{"compound": "alpha-cristobalite SiO2(101) with 4.9 surface hydroxyls per nm² present as single silanols", "system": "reaction OH* + aniline → NHPh* + H2O, 1.63 nm² periodic slab, gas held at 10 Pa", "method": "transition-state theory on ωB97M-V//r2SCAN+rVV10", "remark": "not checked against measurements", "activation energy from the local Arrhenius slope for gaseous product desorption at 250 °C [eV]": 0.44, "log10 k_des (k_des in s⁻¹) for the gaseous product at 250 °C": 11.9}